Calculations on BaNi2In2 (C2/m) with r2SCAN meta-GGA yield a hyperbolic spectral bandwidth Δ(ħω) of 0.00 eV and an average interband ε₂ between 800 and 2500 nm of 35.

With r2SCAN meta-GGA, we obtain for La3Pt7Cu2 (R-3m, no. 166) a hyperbolic spectral bandwidth Δ(ħω) of 0.00 eV and an average interband ε₂ between 800 and 2500 nm of 44.

With r2SCAN meta-GGA, we obtain for Sr2Ni4ZnSb3 (P-4m2, no. 115) a hyperbolic spectral bandwidth Δ(ħω) of 0.00 eV and an average interband ε₂ between 800 and 2500 nm of 23.

With r2SCAN meta-GGA, we obtain for Y3RhIr2Zn2Sn (Amm2, no. 38) a hyperbolic spectral bandwidth Δ(ħω) of 0.00 eV and an average interband ε₂ between 800 and 2500 nm of 46.